Calculations on C10H10N4NiS4 (C2/c) with r2SCAN+rVV10 yield an E(VB) − E(VB−1) of 0.00 eV.
With r2SCAN+rVV10, we obtain for NaCu2VSe4 (P-42m) an E(VB) − E(VB−1) of 0.39 eV.
With r²SCAN, we obtain for ZnBa2N2 (I4/mmm) an E(VB) − E(VB−1) of 0.00 eV.
Calculations on RbSrDyCl6 (P-31c) with r2SCAN+rVV10 yield an E(VB) − E(VB−1) of 0.00 eV.
With r²SCAN, we obtain for indium niobate (InNbO4) (Pnc2) an E(VB) − E(VB−1) of 0.15 eV.
With r²SCAN, we obtain for TaSr3LiO6 (R-3c) an E(VB) − E(VB−1) of 0.00 eV.
With r2SCAN+rVV10, we obtain for MgCaRaAs2 (Cmc21) an E(VB) − E(VB−1) of 0.26 eV.
With r²SCAN, we obtain for CuAgP2O6 (C2/c) an E(VB) − E(VB−1) of 0.00 eV.
Calculations on C14H16O (P-1) with r2SCAN+rVV10 yield an E(VB) − E(VB−1) of 0.00 eV.
Calculations on HfTl2Te3O12 (R-3m) with r²SCAN yield an E(VB) − E(VB−1) of 0.00 eV.
With r²SCAN, we obtain for open-framework silicon (Si24) an E(VB) − E(VB−1) of 0.07 eV.
Calculations on C10H12O3N2 (P1) with r2SCAN+rVV10 yield an E(VB) − E(VB−1) of 0.05 eV.
Calculations on KDyW2O8 (C2/c) with r²SCAN yield an E(VB) − E(VB−1) of 0.01 eV.
With r2SCAN+rVV10, we obtain for AgYSrBr6 (P-31c) an E(VB) − E(VB−1) of 0.00 eV.
With r²SCAN, we obtain for In4Fr2O7 (P-31m) an E(VB) − E(VB−1) of 0.03 eV.
With r²SCAN, we obtain for La2O6Se (C2/c) an E(VB) − E(VB−1) of 0.00 eV.